{"compound": "CaCoCl4", "space_group": "Cmcm", "method": "r2SCAN+U+rVV10", "E_form [eV/atom]": -1.83}
{"compound": "YAuTe2", "space_group": "Amm2", "method": "r2SCAN+rVV10", "E_form [eV/atom]": -1.03}
{"compound": "Ag4Au4Te", "space_group": "I4/mmm", "method": "DFT-r2SCAN", "E_form [eV/atom]": 0.01}
{"compound": "YAcPuO6", "space_group": "P-31c", "method": "DFT-r2SCAN", "E_form [eV/atom]": -3.30}
{"compound": "Y5AuSe4", "space_group": "I4/m", "method": "DFT-r2SCAN", "E_form [eV/atom]": -1.83}
{"compound": "Hf3Fe2Au", "space_group": "P4/mmm", "method": "DFT-r2SCAN", "E_form [eV/atom]": -0.27}
{"compound": "BaSr2Ge", "space_group": "Cmcm", "method": "DFT-r2SCAN", "E_form [eV/atom]": -0.41}
{"compound": "Y2NiCu", "space_group": "P2_1/m", "method": "DFT-r2SCAN", "E_form [eV/atom]": -0.31}